Calculated properties

Hf-Ta-Ag compound HfTaAg (P4/nmm) / PBEsol / calculated bandgap energy 0.00 eV